## YScB$_{4}$ (Pmmm)
MACE-MPA-0 (machine-learned potential) results
E$_{mix}$ (ref. YB$_{2}$ and ScB$_{2}$, both P6/mmm): 36.38 meV per atom